Calculated properties

Formula  Symmetry  System  Method  Remark  Result
MoWS$_4$  Cm  atomically thin sheet, number of layers: 1  HSE06+D3  -  conduction band minimum below the vacuum level 3.90 eV
Ga5AlP6  P-4m2  neutral Al-on-Ga antisite (site 2 of 3), 48-atom cell  DFT-HSE06  -  calculated widest band gap in the vicinity of the Fermi level 2.269 eV; calculated energy gap between occupied and unoccupied states 2.269 eV
L12 MnNi3  Pm-3m  Pb substituting for Mn, 1 in 8  DFT (LDA)  doubtful: it includes the strain energy of another functional's geometry  substitution energy E$_{sub}$ 0.79 eV
GaPdCaSr  Amm2  -  PET-OMat-S (machine-learned potential)  -  G$_{Hill}$ 15.28 GPa; Young's modulus (Voigt–Reuss–Hill average) 39.19 GPa; ν$_{VRH}$ 0.283; polycrystalline longitudinal sound velocity 3.358 km s⁻¹; isotropic aggregate V$_S$ 1.848 km s⁻¹; Debye temperature Θ$_D$ from the average sound velocity 201.5 K
PtNi3Si4  P21/m  Sb substituting for Si (next to 6 Ni and 2 Si), 1 in 16  vdW-DF-cx  -  electronic density of states near the Fermi level (within about 0.4 eV) 0.323 states/eV per atom
LaSrSi$_3$  Cmcm  neutral La-on-Sr antisite, 30-atom cell, μ$_i$ = μ$_i$(pure element)  DFT-PBEsol  -  energy of formation -0.50 eV
CuFrCl$_3$  C2/c  neutral vacant Cu site, cell size N$_{atoms}$ = 30  HSEsol  -  calculated widest band gap in the vicinity of the Fermi level 2.880 eV; calculated energy gap between occupied and unoccupied states 1.145 eV; cell spin magnetic moment 3 μB; largest local magnetic moment (spin contribution) 0.630 μB
Zr4Sn2CN  P-3m1  (11-20) surface, 6.6 Å film  DFT-r2SCAN  -  nearest-neighbor distance averaged over all atoms 2.386 Å; distance between the top and bottom atomic planes of the slab 5.079 Å; shortest interatomic distance 2.100 Å
Ca3Mn2O7  Cmc21  Re substituting for Mn, 1 in 8  DFT-r2SCAN  not the ground state  lattice parameter along the a axis 19.16 Å; lattice parameter b 5.355 Å; c 5.346 Å; average nearest-neighbor distance at the 6-coordinate dopant site 1.898 Å; volume change per atom 3.295 %
TaAs (tantalum arsenide)  P6$_3$/mmc  -  SOGGA  -  electronic density of states near the Fermi level (within about 0.2 eV) 0.324 states/eV per atom; avg. Fermi velocity v$_F$ 3.798 10⁵ m/s
Co$_3$ZrB$_2$  P6/mmm  Ga-on-B substitution, 1 of 12 replaced  OFR2  doubtful: it includes the strain energy of another functional's geometry  substitution energy E$_{sub}$ 1.05 eV
Mo$_5$S$_6$Se$_4$  Cm  atomically thin sheet, 2-layer  r2SCAN+D3(BJ)  -  cleavage energy 0.46 J/m2
Ni$_5$Pt$_2$Fe$_3$(110)  P4/mmm  5.5 Å thin film  DFT-PBEsol  -  electronic density of states near the Fermi level (within about 0.2 eV) 1.260 states/eV per atom; spin polarization near E$_F$ -51.60 %; largest local magnetic moment (spin contribution) 3.028 μB
IrScBaO$_6$(11$\bar{2}$0)  P312  10.6 Å thin film  DFT-HSE06  -  VBM depth below vacuum 6.32 eV
Hf$_2$N$_2$O(010)  P2$_1$/m  6.8 Å thin film  DFT-PBEsol  -  VBM depth below vacuum 4.38 eV
GaMgBa  P4/nmm  Ca-on-Mg substitution, 1 of 8 replaced  vdW-DF  -  electronic density of states near the Fermi level (within about 0.4 eV) 0.775 states/eV per atom
Al$_2$SrGe$_2$O$_8$(11$\bar{2}$0)  P$\bar{3}$  8.0 Å thin film  DFT-HSE06  -  conduction band minimum below the vacuum level 3.31 eV
Al$_2$Ta$_4$CN(11$\bar{2}$0)  P$\bar{3}$m1  4.5 Å thin film  DFT-r2SCAN  -  work function Φ 3.80 eV
HfTaNb6  Amm2  Mn substituting for Ta, 16.7% Mn  WC  -  electronic density of states near the Fermi level (within about 0.4 eV) 1.358 states/eV per atom
GaBiO4  Cmmm  (010) surface, 10.1 Å film  PBEsol+D3  doubtful: it includes the strain energy of another functional's geometry  surface energy per unit area 1.00 J/m2
Ce$_2$N$_2$Se  P$\bar{3}$m1  -  HSE12  -  calculated band gap 2.30 eV
Zr2TiGeO8  I-4  Sb substituting for Ge, 1 in 4  r2SCAN+rVV10  -  cell spin magnetic moment 1 μB; largest local magnetic moment (spin contribution) 0.169 μB
wurtzite magnesium selenide  P6$_3$mc  Bi-on-Se substitution, 1 of 36 replaced  MACE-MPA-0 (machine-learned potential)  -  substitution energy E$_{sub}$ 3.36 eV
In$_3$La$_4$  R$\bar{3}$  -  r2SCAN+SOC  -  calculated band gap 0.00 eV
FeCo2Ni  P4mm  (110) surface, 3.5 Å film  PBEsol+SOC  -  electronic density of states near the Fermi level (within about 0.2 eV) 1.409 states/eV per atom; largest local magnetic moment (spin contribution) 2.868 μB; magnitude of the largest atomic orbital magnetic moment 0.098 μB
NaAuO$_2$ (sodium aurate)  Cmcm  (100) surface plane, 3.6 Å thin film  DFT-HSE06  -  calculated band gap 3.42 eV
AgNa$_4$I$_5$(11$\bar{2}$0)  R$\bar{3}$m  6.7 Å thin film  HSE12  doubtful: it includes the strain energy of another functional's geometry  surface energy per unit area 0.20 J/m2
Li$_3$SbNi$_2$O$_6$  C2/m  neutral vacant Ni site, cell size N$_{atoms}$ = 36  DFT-r2SCAN  -  average outward movement of the atoms coordinating the defect site 0.163 Å; largest host-atom relaxation distance 0.256 Å
Y6Rh4Zn5Au  Amm2  -  DFT-r2SCAN  -  volume per atom 20.4 Å^3/atom
Cu$_5$Co$_2$(101)  I4/mmm  10.0 Å thin film  vdW-DF-cx  -  calculated band gap 0.00 eV
MnIr4  I4/m  -  DFT-HSE06  not the ground state  electronic density of states near the Fermi level (within about 0.2 eV) 0.574 states/eV per atom; spin polarization near E$_F$ 20.70 %; largest local magnetic moment (spin contribution) 4.093 μB
HgZn$_2$MgTe$_4$  I$\bar{4}$  -  SCAN+rVV10  -  heat of formation -0.49 eV atom⁻¹